First-principles data

According to transition-state theory on PBE0-D3(BJ) on r²SCAN+rVV10 geometries, one H2 molecule in low-density amorphous SiO2 (remark: not checked against measurements; the glass is a bond-switching model; may be far too high, as there is hardly a barrier; uncertain by an order of magnitude or more; a real film may be far more permeable; in some cells the top is approximate, as no saddle converged, or one of the path's saddles is unconfirmed, so the barrier may be too low) has a log10 of the permeability coefficient in mol/(m·s·Pa) at infinite dilution and 25 °C, median over 5 simulation cells of -11.6, a log10 of the permeability coefficient in mol/(m·s·Pa) at infinite dilution and 200 °C, median over 5 simulation cells of -11.7, a log10 of the permeability coefficient in mol/(m·s·Pa) at infinite dilution and 400 °C, median over 5 simulation cells of -11.7 and a log10 of the permeability coefficient in mol/(m·s·Pa) at infinite dilution and 900 °C, median over 5 simulation cells of -11.6.

According to rev-vdW-DF2, gaseous Al2(NEt2)2H4 (from the crystal with space group P21/c, 2 formula units per primitive cell) has an electric dipole moment of 0.00 D, a lowest harmonic vibrational frequency of 7 cm^-1 and an average Al-N bond distance of 1.975 Å.

According to r²SCAN, a Zn atom (bonded to 4 O at 1.92 to 2.02 Å) (the higher in coupling of 2 such) in amorphous InGaZnO4 quenched at 270 K/ps (defect-free, quenched sample 1) (remark: such values missed their lab check; a learned potential made the glass) has a ⁶⁷Zn C_Q of 21.4 MHz and an asymmetry parameter of the nuclear quadrupole interaction of 0.42.

According to r²SCAN+rVV10, Ag on S's site in free-standing monolayer 2H-WS2 (remark: not checked against measurements) has a formation energy when neutral (from fcc Ag and α-S) of 3.91 eV.